C4H10Cl2N10Zn (C2/c, no. 15) by r2SCAN+rVV10 => minimum first-shell distance around Zn 1.996 Å, longest Zn–X distance (X = first-shell neighbor) 1.996 Å